Simulation summary

Sn at the Mg position (next to 4 Mg and 12 Zn) in Mg₃TiZn₈ in P3m1 (1 in 9) was studied in optB88-vdW, where its average DOS within approximately ±0.4 eV of the Fermi level equals 0.528 states/eV per atom. Within PET-OMat-S (machine-learned potential), neutral interstitial Hf in Hf₂CSn in R-3m (28-atom cell, from the pure elements) is found to have a formation energy E_f of 4.57 eV. The neutral Cr vacancy in CrPt₃ in I4/mmm (32-atom cell) was studied in DFT (PBEsol), where its average DOS within approximately ±0.4 eV of the Fermi level equals 1.136 states/eV per atom, its spin polarization near the Fermi level equals 4.02 %, its total magnetic moment per cell equals 2.697 μB and its highest spin magnetic moment among all atomic sites equals 2.438 μB. Sr at the Cs position in CsMg₂Zn₂As₃ in P-4m2 (1 in 4) was studied in AM05 (remark: doubtful: it includes the strain energy of another functional's geometry), where its substitutional energy equals 0.28 eV. Within SevenNet-0 (machine-learned potential), ULa₂O₆ in P-3m1 is found to have a volume of 14.8 Å^3/atom. Within r2SCAN meta-GGA, the (11-20) surface plane of LiNbO3-type magnesium titanate in R3c (5.1 Å film) is found to have an E_vac − E_CBM of 3.21 eV. The (0001) surface plane of Zn₄Al₃ in P6₃/m (6.9 Å film) was studied in DFT (PBEsol), where its average DOS within approximately ±0.2 eV of the Fermi level equals 0.439 states/eV per atom. Within optB86b-vdW, the (110) surface plane of Co₂ZnGe in P4/mmm (10.0 Å film) is found to have a work function Φ of 4.99 eV. Within vdW-DF-C09, the (010) surface plane of V₃Cu in Cmmm (5.8 Å film) is found to have an average DOS within approximately ±0.2 eV of the Fermi level of 1.149 states/eV per atom. GaAlIn₃BP₆ in Cm was studied in r2SCAN meta-GGA, where its conduction-band effective mass equals 0.42 m₀. Within GAM, Cd2SeS in Cmmm is found to have a volume of 30.6 Å^3/atom. Within PET-OMat-S+D3(BJ) (machine-learned potential), the (110) surface of K3BAs2 in C2/c (6.3 Å film) is found to have a γ_surf of 0.33 J/m².